Calculated properties

We ran GGA-PBE on RuCo2IrSi8 [Pmmm] (at 12 GPa) and found that its density of states within about 0.4 eV of the Fermi energy is 0.333 states/eV per atom. We ran r²SCAN on CSi3 [P21/m] and found that its density of states within about 0.4 eV of the Fermi energy is 0.151 states/eV per atom. When Hf3SnTe8 [P-3m1] is calculated with r²SCAN+rVV10, the density of states within about 0.4 eV of the Fermi energy is 0.275 states/eV per atom. We ran rev-vdW-DF2 on V₂W₂SeTe₇ [P3m1] (on the lattice of W2Mo2SeTe7) and found that its density of states within about 0.4 eV of the Fermi energy is 0.354 states/eV per atom, its near-EF spin polarization is -17.04 % and its largest atomic spin magnetic moment is 0.818 μB. When Pt₂SSe₃ [P2/m] (-4.5% uniaxial strain along [010]) is calculated with r²SCAN (remark: doubtful: the average over energy may be far from the value at the Fermi level itself, and can even change the other way), the density of states within about 0.4 eV of the Fermi energy is 0.179 states/eV per atom. When FeGeSi [Fmmm] (+3% biaxial strain in the (001) plane) is calculated with revPBE, the density of states within about 0.4 eV of the Fermi energy is 0.462 states/eV per atom and the largest atomic spin magnetic moment is 1.186 μB. We ran r²SCAN on NbTa₂PSe₁₀ [Pmm2] and found that its density of states within about 0.4 eV of the Fermi energy is 0.432 states/eV per atom. When ZrHf₃Se₃STe₄ [Cm] (-0.8% uniaxial strain along [010]) is calculated with PBE+D3(BJ), the density of states within about 0.4 eV of the Fermi energy is 0.227 states/eV per atom, the strain energy is 0.410 meV per atom and the σ_uniaxial (tensile > 0) is -0.596 GPa.